Calculated properties

Task: estimate the rev-vdW-DF2 result for AlClI on Al/Ir-terminated IrAl(110) (remark: some starts fell apart, so it may be short-lived).
Answer: nearest-neighbour Al_ads–Ir_surf distance 2.35 angstrom, shortest adsorbate-surface Al-Al bond length 3.07 angstrom, nearest-neighbour I_ads–Ir_surf distance 2.77 angstrom, internal Al-Cl bond length of the adsorbate 2.10 angstrom and internal Al-I bond length of the adsorbate 2.80 angstrom